{"formula": "ZnMnSi2O6", "sg": "C2/c", "case": "at 300 K", "xc": "r2SCAN+U", "median heat-carrier MFP [nm]": 25, "median group velocity of heat-carrying phonons [km/s]": 3.3, "median τ of heat-carrying phonons [ps]": 6.5}
{"formula": "Cu1 O14 S2 Te2 Y2", "sg": "P-1, #2", "case": "T = 600 K", "xc": "DFT-r2SCAN", "median heat-carrier MFP [nm]": 6.6, "median group velocity of heat-carrying phonons [km/s]": 2.5, "median τ of heat-carrying phonons [ps]": 2.5}
{"formula": "barium strontium manganese oxide BaSrMnO4", "sg": "I4mm, #107", "case": "T = 300 K", "xc": "r2SCAN+U", "median heat-carrier MFP [nm]": 40, "median group velocity of heat-carrying phonons [km/s]": 3.0, "median τ of heat-carrying phonons [ps]": 10}
{"formula": "Mg2HgSe3", "sg": "Cc", "case": "at 300 K", "xc": "r2SCAN+rVV10", "median heat-carrier MFP [nm]": 21, "median group velocity of heat-carrying phonons [km/s]": 1.5, "median τ of heat-carrying phonons [ps]": 15}
{"formula": "Cr3O4", "sg": "I41/amd", "case": "at 600 K", "xc": "r2SCAN+U", "median heat-carrier MFP [nm]": 47, "median group velocity of heat-carrying phonons [km/s]": 3.8, "median τ of heat-carrying phonons [ps]": 7.3}
{"formula": "calcium gallium phosphide Ca3GaP3", "sg": "Cmce, #64", "case": "T = 600 K", "xc": "DFT-r2SCAN", "median heat-carrier MFP [nm]": 25, "median group velocity of heat-carrying phonons [km/s]": 3.1, "median τ of heat-carrying phonons [ps]": 6.0}
{"formula": "Al1 Si1 Te3", "sg": "P-31m, #162", "case": "T = 300 K", "xc": "r2SCAN+rVV10", "median heat-carrier MFP [nm]": 55, "median group velocity of heat-carrying phonons [km/s]": 2.1, "median τ of heat-carrying phonons [ps]": 19}
{"formula": "Sr2GeAsN", "sg": "P21/m", "case": "at 600 K", "xc": "DFT-r2SCAN", "median heat-carrier MFP [nm]": 7.3, "median group velocity of heat-carrying phonons [km/s]": 2.1, "median τ of heat-carrying phonons [ps]": 3.3}
{"formula": "fayalite (iron orthosilicate)", "case": "T = 300 K", "xc": "r2SCAN+U", "median heat-carrier MFP [nm]": 15, "median group velocity of heat-carrying phonons [km/s]": 3.3, "median τ of heat-carrying phonons [ps]": 4.4}
{"formula": "magnesium hafnium oxide Mg6HfO8", "sg": "Fm-3m, #225", "case": "T = 600 K", "xc": "DFT-r2SCAN", "median heat-carrier MFP [nm]": 21, "median group velocity of heat-carrying phonons [km/s]": 4.1, "median τ of heat-carrying phonons [ps]": 3.9}
{"formula": "BiNbO4", "sg": "Pnna", "case": "at 300 K", "xc": "DFT-r2SCAN", "median heat-carrier MFP [nm]": 6.3, "median group velocity of heat-carrying phonons [km/s]": 2.0, "median τ of heat-carrying phonons [ps]": 4.2}
{"formula": "CZTS", "sg": "I-42m, #121", "case": "T = 600 K", "xc": "DFT-r2SCAN", "median heat-carrier MFP [nm]": 73, "median group velocity of heat-carrying phonons [km/s]": 2.5, "median τ of heat-carrying phonons [ps]": 27}